{"compound": "Sc3CuAu", "space_group": "P2/m", "method": "hybrid DFT (HSE06)", "average DOS within approximately ±0.2 eV of the Fermi level [states/eV per atom]": 0.548}
{"compound": "rhombohedral CuCo4Ti3", "space_group": "R-3m", "method": "AM05", "average DOS within approximately ±0.2 eV of the Fermi level [states/eV per atom]": 0.773}
{"compound": "trigonal InNbTaB", "space_group": "P-3m1", "method": "MGGAC", "average DOS within approximately ±0.2 eV of the Fermi level [states/eV per atom]": 0.237}
{"compound": "Mg2Ni2Si3", "space_group": "C2/m", "system": "at 2 GPa", "method": "DFT (r2SCAN)", "average DOS within approximately ±0.2 eV of the Fermi level [states/eV per atom]": 0.275}